Calculated properties

With transition-state theory on r2SCAN+rVV10, we obtain for the reaction Mo(PhEt)2 → C16H19Mo* + H* (by C-H scission; Mo(PhEt)2 = bis(ethylbenzene)molybdenum) on bare W(110) (1.13 nm² cell, gas at 10 Pa) (remark: this method missed its lab check on sticking probabilities; a lower, reacted state exists; crowded by its periodic images) a log10 of the rate constant of the reverse reaction in s⁻¹ at 250 °C of 3.9.